Crystal & Symmetry & Functional & Calculated abs(E$_g$(G0W0+SOC) − 1.7 eV) [eV] \\
\hline
CsGeHSi & P3m1 & derived from G0W0 from r2SCAN (with r2SCAN's spin-orbit coupling added) & 0.42 \\
BaHgOTe & Cmc2$_1$ & derived from G0W0 from r2SCAN (with r2SCAN's spin-orbit coupling added) & 0.08 \\
AlBaGeH & P3m1 & derived from G0W0 from r2SCAN (with r2SCAN's spin-orbit coupling added) & 0.43 \\
SbTeI (antimony telluride iodide) & C2/m & derived from G0W0 from r2SCAN (with r2SCAN's spin-orbit coupling added) & 0.42 \\
BiFS & P4/nmm & derived from G0W0 from r2SCAN (with r2SCAN's spin-orbit coupling added) & 0.27 \\